Calculated properties

Calculations on hexagonal Hf3Ni2CuAl3 (space group P-62m) with r2SCAN yield a volume per atom of 16 Å³/atom.